1. Au2Bi in No. 227, neutral Bi vacancy defect (Vac_Bi), 24-atom cell: DFT-PBE average outward relaxation of the first-neighbor shell around the defect -0.051 angstrom, displacement d_max of the most displaced host atom 0.118 angstrom